DFT results

r²SCAN+D3(BJ)-ATM+SOC predicts that trigonal Sn$_2$Au$_2$CaSr (#164) has an E$_f$ of -0.81 eV per atom.